formula, space group, system, method, remark, result
AsBeK4P, R3m, "+2.25% shear, axes [1-100] and [0001]", PBE, doubtful, hole conductivity effective mass (directional harmonic mean) 2.653 m_e
Al4As7Ga4Sb, Pm, -2% [001] uniaxial strain, PBEsol, -, "hole conductivity effective mass (directional harmonic mean) 0.141 m_e; E_strained − E_unstrained 3.595 meV/atom; σ (uniaxial, tension positive) -2.387 GPa"
CdH2O4Sn, Pm, lattice fixed to that of H2CdGeO4, PBE, doubtful, hole conductivity effective mass (directional harmonic mean) 1.945 m_e
SnSSe, Cc, +0.8% uniaxial strain along [010], PBE, -, hole conductivity effective mass (directional harmonic mean) 0.958 m_e
Cd2F6Hg, C2/m, -, PBEsol, doubtful, hole conductivity effective mass (directional harmonic mean) 8.236 m_e
GaInSSe, -, "atomically thin sheet, -0.5% equibiaxial in-plane strain", MS2, -, hole conductivity effective mass (directional harmonic mean) 0.300 m_e
C8Si5Zr3, P-4, -, rSCAN, -, hole conductivity effective mass (directional harmonic mean) 0.815 m_e
K5AuPSb, P63mc, -, LDA, doubtful, hole conductivity effective mass (directional harmonic mean) 2.066 m_e
As2BaO8Pb2, P1, "biaxial ε_∥ = +2%, (010) plane", PBE, -, hole conductivity effective mass (directional harmonic mean) 1.762 m_e; E_strained − E_unstrained 3.156 meV/atom; mean in-plane normal stress in the tension-positive convention 1.459 GPa
Ge2SbScSe5, P3m1, -, r2SCAN, -, hole conductivity effective mass (directional harmonic mean) 0.466 m_e
BaPbZr2O6, Amm2, at 12 GPa, PBEsol, doubtful, hole conductivity effective mass (directional harmonic mean) 1.555 m_e
Pb2HfTiO6, Pmm2, -, PBE, doubtful, hole conductivity effective mass (directional harmonic mean) 0.556 m_e